DFT results

compound & symmetry & theory & remark & formation energy [eV per atom] & lab value \\
\hline
MoCuAl2 & P4/mmm & optB88-vdW & - & -0.21 & - \\
rhombohedral Bi3Sb3WO12 & R3 & r2SCAN+D3(BJ) & - & -1.57 & - \\
tetragonal Zn8SeTe7 & P-42m & GGA-PBEsol & - & -0.43 & - \\
tetragonal SrAuZn2Sn & I4mm & WC & - & -0.42 & - \\
WAu3 & Pmmm & r²SCAN & - & 0.39 & - \\
RbMgTlF4 & I4mm & r²SCAN & - & -3.06 & - \\
orthorhombic Sr4ZnCd & Cmmm & PET-MAD-S 1.6 (machine-learned potential) & - & -0.17 & - \\
rhombohedral P2Te2S & R-3m & vdW-DF-cx & doubtful: it includes the strain energy of another functional's geometry & 0.03 & - \\
tetragonal Zr4SeS3 & I4mm & vdW-DF3-opt1 & - & -1.59 & - \\
tetragonal MgCu2SnSe4 & P-42m & r²SCAN & - & -0.61 & - \\
HfTiPd2Cu2Al2 & P-4m2 & HSE & doubtful: it includes the strain energy of another functional's geometry & -0.64 & - \\
tetragonal K2MgGeO4 & I-4 & r2SCAN+D3(BJ)-ATM & - & -2.24 & - \\
Sc3TiZn4 & P4/mmm & r²SCAN & - & -0.36 & - \\
TiRh4Zn2Ga & P4/mmm & GGA-PBEsol & - & -0.72 & - \\
cubic Mg3SnO & Pm-3m & rMS-RPBEl & - & -1.01 & - \\
monoclinic Ba2Pd2TeSe & C2/m & SevenNet-0 (machine-learned potential) & - & -1.21 & - \\
trigonal Hf4S3Se3Te2 & P3m1 & DFT-LDA & doubtful: it includes the strain energy of another functional's geometry & -1.29 & - \\
tetragonal BaPd2P4 & I4/mmm & DFT-LDA & doubtful: it includes the strain energy of another functional's geometry & -0.73 & - \\
orthorhombic GaB2As2Sb & Imm2 & DFT-LDA & doubtful: it includes the strain energy of another functional's geometry & 0.16 & - \\
KNa3C4N4 & Fmm2 & GGA-PBEsol & - & -0.15 & - \\
monoclinic LiH3O2 & C2/m & rVV10 & - & -1.38 & formation enthalpy -788 kJ/mol \\
Ag2ZnSnS4 & I-42m & DFT-LDA & doubtful: it includes the strain energy of another functional's geometry & -0.43 & - \\
cubic Ca6InGaO2 & Fm-3m & SOGGA11 & - & -1.18 & - \\
hexagonal Hf4InSnN2 & P-6m2 & GGA-PBEsol & - & -1.14 & - \\